Compound, System, Method, Remark, E(parent bulk) − E(monoclinic P21/c bulk) [meV per cation]
isolated HfO2(101) slab of 6 cation layers cleaved from the bulk polar orthorhombic Pmn21 phase, "orientation indexed to a 3.4 × 5.1 × 3.8 Å cell, 2 H2O taken up at each surface in every 26 Å² lateral cell, face naming from the as-cut polarization", one-shot HSE06 on r2SCAN+rVV10 orbitals and geometries, not checked against measurements, 136.2